[rev-vdW-DF2] GeO (P4/nmm), at 0.5 GPa (remark: without LO-TO splitting): highest-frequency Γ mode without LO–TO splitting = 476 cm-1
[GGA-PBEsol] PtCo₂Al₆ (Immm): ΔEf = -0.46 eV atom⁻¹
[MACE-MPA-0 (machine-learned potential)] MnFe6Ni (P4/mmm): volume per atom = 11.7 Å3/atom
[GGA-PBE] La₂Co₂AlB₂ (C2/c): largest local spin magnetic moment μ_spin = 0.000 μB
[r²SCAN] ordered Sn₀.₁₂₅Si₀.₃₇₅Ge₀.₅ (Cm), -0.8% biaxial strain in the (001) plane: strain energy per atom = 1.696 meV atom⁻¹, ⟨σ∥⟩ (tension positive) = -1.482 GPa
[rigid-ion Morse (force field)] Zn2SnGeO6 (R3), -1.6% biaxial strain in the (0001) plane: volume per atom = 10.0 Å3/atom
[LDA] MgZn₂O₃ (Cmc2₁): volume per atom = 11.4 Å3/atom
[GGA-PBEsol] CoCuGe₂ (Pmn2₁), +1% biaxial strain in the (100) plane: maximum first-shell bond length around germanium = 2.835 Å, out-of-plane strain normal to (100) = -1.338 %
[WC] CsCu2F3 (Cmcm): electron effective mass m* = 1.25 m_0
[PET-OMat-S (machine-learned potential)] Fe3TlTe3 (P63/m), -1% uniaxial strain along [0001]: strain energy per atom = 0.374 meV atom⁻¹, stress along the uniaxial loading direction (positive for tension) = -0.488 GPa
[WC] VMn₂Sn (Fm-3m): total magnetic moment per atom = 0.24 μB per atom
[PET-MAD-S 1.6 (machine-learned potential)] K4AsF (R-3m): lowest Γ-point phonon frequency excluding acoustic modes (imaginary reported as negative) = -97.13 cm-1